Calculated properties

We ran hybrid DFT (HSE06) on HfP2S8 in C2/m, monoclinic and found that its calculated energy gap is 1.7 eV. When MnCoIr2 in I-4m2, tetragonal is calculated with DFT (r2SCAN), the average volume per atom is 13 Å³/atom. We ran DFT (r2SCAN) on ZrPd3 in P63/mmc, hexagonal and found that its bulk modulus is 185 GPa. When C15H13Cl2CoN5S in P-1, triclinic is calculated with r2SCAN+rVV10, the formation energy from the elements is 0.0 eV per atom.